DFT results

crystal	space group	theory	result
IrTeI	P4_2/mmc, no. 131	rev-vdW-DF2	theoretical density 8.51 g/cm³; energy above the convex hull of competing phases 82 meV/atom; density of states at the Fermi energy 0.19 per eV per atom
La2Al2I	P63/mmc	DFT-r2SCAN	theoretical density 5.11 g/cm³; energy above the convex hull of competing phases -45 meV/atom; cohesive energy per atom 4.20 eV atom⁻¹; density of states at the Fermi energy 0.37 per eV per atom
AgAlSiS4	I-4	DFT-PBE	theoretical density 3.15 g/cm³; energy above the convex hull of competing phases 25 meV/atom; cohesive energy per atom 3.96 eV atom⁻¹
KMnI4	R-3, no. 148	DFT-PBE	theoretical density 3.89 g/cm³; energy above the convex hull of competing phases 41 meV/atom; cohesive energy per atom 2.36 eV atom⁻¹
TiMnFe4Si2	P4/mmm	DFT-r2SCAN	theoretical density 7.23 g/cm³; cohesive energy per atom 4.82 eV atom⁻¹; density of states at the Fermi energy 0.554 per eV per atom
Li4BaTe3	R-3m	DFT-PBE	theoretical density 4.01 g/cm³; energy above the convex hull of competing phases 12 meV/atom; cohesive energy per atom 3.17 eV atom⁻¹
Zr2Cd4O	P-3m1	DFT-r2SCAN	theoretical density 8.06 g/cm³; energy above the convex hull of competing phases 127 meV/atom; cohesive energy per atom 3.43 eV atom⁻¹; density of states at the Fermi energy 0.46 per eV per atom
LiOs	P-6m2	DFT-r2SCAN	theoretical density 12.04 g/cm³; cohesive energy per atom 4.68 eV atom⁻¹; density of states at the Fermi energy 0.52 per eV per atom